| compound | space group | method | calculated VBM–CBM gap [eV] |
|---|---|---|---|
| RbK2Cu2F7 | I4/mmm | hybrid DFT (HSE06) | 2.66 |
| monoclinic Cu<sub>3</sub>Li<sub>2</sub>O<sub>14</sub>Se<sub>4</sub> | C2/c | hybrid DFT (HSE06) | 4.16 |